rev-vdW-DF2 run on CH₃Cl on the (211) surface of rhodium finished: d_min(Cl–Rh), adsorbate Cl to surface Rh = 2.48 angstrom, maximum C–H bond distance in the adsorbate = 1.10 angstrom, r(C–Cl) within the adsorbate = 1.84 angstrom